According to r²SCAN+rVV10 shifted to the HSE06 gap, Np3Ba2S8 in C2/m, no. 12 has a calculated absorption onset energy minus bandgap of 0.13 eV, a direct absorption edge (α = 10 μm⁻¹) of 2.43 eV, a direct optical absorption coefficient α at λ = 589 nm of 0.00 per μm and an ideal solar cell efficiency for a 0.5 μm thick absorber with direct absorption only of 16.0 %.
According to r²SCAN+rVV10 shifted to the HSE06 gap, Ba6Sb2PN in P2_1/c, no. 14 has a calculated absorption onset energy minus bandgap of 0.44 eV, a direct absorption edge (α = 10 μm⁻¹) of 2.28 eV, a direct optical absorption coefficient α at λ = 589 nm of 5.7 per μm and an ideal solar cell efficiency for a 0.5 μm thick absorber with direct absorption only of 21.2 %.
According to r²SCAN shifted to the HSE06 gap, HgCu2CaRa2O6 in P4/mmm, no. 123 has a calculated absorption onset energy minus bandgap of 0.92 eV, a direct absorption edge (α = 10 μm⁻¹) of 2.60 eV, a direct optical absorption coefficient α at λ = 589 nm of 0.00 per μm and an ideal solar cell efficiency for a 0.5 μm thick absorber with direct absorption only of 6.7 %.
At the r²SCAN shifted to the HSE06 gap level, GaZnTlO4 in R3m, no. 160 shows a calculated absorption onset energy minus bandgap of 0.04 eV, a direct absorption edge (α = 10 μm⁻¹) of 3.57 eV, a direct optical absorption coefficient α at λ = 589 nm of 1.9 per μm and an ideal solar cell efficiency for a 0.5 μm thick absorber with direct absorption only of 20.9 %.
According to r²SCAN shifted to the HSE06 gap, RhBa3O6 in C2/m, no. 12 has a calculated absorption onset energy minus bandgap of 0.32 eV, a direct absorption edge (α = 10 μm⁻¹) of 1.88 eV, a direct optical absorption coefficient α at λ = 589 nm of 34 per μm and an ideal solar cell efficiency for a 0.5 μm thick absorber with direct absorption only of 22.7 %.
At the r²SCAN shifted to the HSE06 gap + spin-orbit coupling level, bismuth disulfide in P2_1, no. 4 shows a calculated absorption onset energy minus bandgap of 0.15 eV, a direct absorption edge (α = 10 μm⁻¹) of 1.59 eV, a direct optical absorption coefficient α at λ = 589 nm of 22 per μm and an ideal solar cell efficiency for a 0.5 μm thick absorber with direct absorption only of 27.9 %.
At the r²SCAN+rVV10 shifted to the HSE06 gap level, Y2CaTe4 in Cmcm, no. 63 shows a calculated absorption onset energy minus bandgap of 0.78 eV, a direct absorption edge (α = 10 μm⁻¹) of 2.46 eV, a direct optical absorption coefficient α at λ = 589 nm of 3.0 per μm and an ideal solar cell efficiency for a 0.5 μm thick absorber with direct absorption only of 13.4 %.
At the r²SCAN shifted to the HSE06 gap level, Pu3TlCs4O12 in C2/m, no. 12 shows a calculated absorption onset energy minus bandgap of 0.43 eV, a direct absorption edge (α = 10 μm⁻¹) of 2.71 eV, a direct optical absorption coefficient α at λ = 589 nm of 0.00 per μm and an ideal solar cell efficiency for a 0.5 μm thick absorber with direct absorption only of 10.6 %.
According to r²SCAN shifted to the HSE06 gap + spin-orbit coupling, AgTlI2 in I4/mcm, no. 140 has a calculated absorption onset energy minus bandgap of 0.43 eV, a direct absorption edge (α = 10 μm⁻¹) of 3.04 eV, a direct optical absorption coefficient α at λ = 589 nm of 0.93 per μm and an ideal solar cell efficiency for a 0.5 μm thick absorber with direct absorption only of 17.3 %.
According to r²SCAN+rVV10 shifted to the HSE06 gap, copper dithiocyanate in P-1, no. 2 has a calculated absorption onset energy minus bandgap of 0.02 eV, a direct absorption edge (α = 10 μm⁻¹) of 2.34 eV, a direct optical absorption coefficient α at λ = 589 nm of 0.00 per μm and an ideal solar cell efficiency for a 0.5 μm thick absorber with direct absorption only of 16.5 %.
According to r²SCAN+U shifted to the HSE06 gap, Sr2TiMoO6 in C2/m has a calculated absorption onset energy minus bandgap of 0.48 eV, a direct absorption edge (α = 10 μm⁻¹) of 2.53 eV, a direct optical absorption coefficient α at λ = 589 nm of 1.2 per μm and an ideal solar cell efficiency for a 0.5 μm thick absorber with direct absorption only of 9.5 %.
At the r²SCAN shifted to the HSE06 gap + spin-orbit coupling level, PbCsBrCl2 in P4/mbm, no. 127 shows a calculated absorption onset energy minus bandgap of 0.08 eV, a direct absorption edge (α = 10 μm⁻¹) of 2.98 eV, a direct optical absorption coefficient α at λ = 589 nm of 2.8 per μm and an ideal solar cell efficiency for a 0.5 μm thick absorber with direct absorption only of 24.6 %.
At the r²SCAN+U shifted to the HSE06 gap level, FeV2O6 in P42nm shows a calculated absorption onset energy minus bandgap of 0.13 eV, a direct absorption edge (α = 10 μm⁻¹) of 2.53 eV, a direct optical absorption coefficient α at λ = 589 nm of 0.00 per μm and an ideal solar cell efficiency for a 0.5 μm thick absorber with direct absorption only of 15.6 %.
At the r²SCAN+U shifted to the HSE06 gap level, Fe14O15 in P-1, no. 2 shows a calculated absorption onset energy minus bandgap of 0.01 eV, a direct absorption edge (α = 10 μm⁻¹) of 1.95 eV, a direct optical absorption coefficient α at λ = 589 nm of 7.9 per μm and an ideal solar cell efficiency for a 0.5 μm thick absorber with direct absorption only of 20.8 %.
According to r²SCAN+rVV10 shifted to the HSE06 gap, Ag4LiCl5 in P3m1, no. 156 has a calculated absorption onset energy minus bandgap of 0.25 eV, a direct absorption edge (α = 10 μm⁻¹) of 5.43 eV, a direct optical absorption coefficient α at λ = 589 nm of 0.00 per μm and an ideal solar cell efficiency for a 0.5 μm thick absorber with direct absorption only of 6.9 %.
According to r²SCAN+rVV10 shifted to the HSE06 gap, RbPtPaSe3 in Cmcm has a calculated absorption onset energy minus bandgap of 0.25 eV, a direct absorption edge (α = 10 μm⁻¹) of 2.10 eV, a direct optical absorption coefficient α at λ = 589 nm of 10 per μm and an ideal solar cell efficiency for a 0.5 μm thick absorber with direct absorption only of 25.9 %.
According to r²SCAN shifted to the HSE06 gap, PuLi2PN in I4/mcm, no. 140 has a calculated absorption onset energy minus bandgap of 0.04 eV, a direct absorption edge (α = 10 μm⁻¹) of 1.41 eV, a direct optical absorption coefficient α at λ = 589 nm of 31 per μm and an ideal solar cell efficiency for a 0.5 μm thick absorber with direct absorption only of 23.8 %.
At the r²SCAN shifted to the HSE06 gap level, AcLi3P2 in P-3m1, no. 164 shows a calculated absorption onset energy minus bandgap of 0.30 eV, a direct absorption edge (α = 10 μm⁻¹) of 1.82 eV, a direct optical absorption coefficient α at λ = 589 nm of 16 per μm and an ideal solar cell efficiency for a 0.5 μm thick absorber with direct absorption only of 23.4 %.
According to r²SCAN+U shifted to the HSE06 gap, V4(P4O13)(PO4)(P2O7) in P-1 has a calculated absorption onset energy minus bandgap of 0.01 eV, a direct absorption edge (α = 10 μm⁻¹) of 1.78 eV and an ideal solar cell efficiency for a 0.5 μm thick absorber with direct absorption only of 24.3 %.
At the r²SCAN+rVV10 shifted to the HSE06 gap level, Bi2CeTl3Se6 in C2/m, no. 12 shows a calculated absorption onset energy minus bandgap of 1.54 eV, a direct absorption edge (α = 10 μm⁻¹) of 3.08 eV, a direct optical absorption coefficient α at λ = 589 nm of 0.33 per μm and an ideal solar cell efficiency for a 0.5 μm thick absorber with direct absorption only of 6.3 %.
According to r²SCAN shifted to the HSE06 gap, ZrInCuSe3 in P2_1/m, no. 11 has a calculated absorption onset energy minus bandgap of 0.32 eV, a direct absorption edge (α = 10 μm⁻¹) of 2.06 eV, a direct optical absorption coefficient α at λ = 589 nm of 14 per μm and an ideal solar cell efficiency for a 0.5 μm thick absorber with direct absorption only of 17.0 %.
At the r²SCAN shifted to the HSE06 gap level, MnBaPF in P4/nmm, no. 129 shows a calculated absorption onset energy minus bandgap of 0.00 eV, a direct absorption edge (α = 10 μm⁻¹) of 2.54 eV, a direct optical absorption coefficient α at λ = 589 nm of 6.6 per μm and an ideal solar cell efficiency for a 0.5 μm thick absorber with direct absorption only of 24.3 %.
According to r²SCAN+rVV10 shifted to the HSE06 gap, CeLiKSe3 in P2_1/m, no. 11 has a calculated absorption onset energy minus bandgap of 0.28 eV, a direct absorption edge (α = 10 μm⁻¹) of 2.43 eV, a direct optical absorption coefficient α at λ = 589 nm of 0.77 per μm and an ideal solar cell efficiency for a 0.5 μm thick absorber with direct absorption only of 17.8 %.
At the r²SCAN+rVV10 shifted to the HSE06 gap level, Tl4TeCl2 in I-42d shows a calculated absorption onset energy minus bandgap of 0.31 eV, a direct absorption edge (α = 10 μm⁻¹) of 2.61 eV, a direct optical absorption coefficient α at λ = 589 nm of 3.5 per μm and an ideal solar cell efficiency for a 0.5 μm thick absorber with direct absorption only of 21.7 %.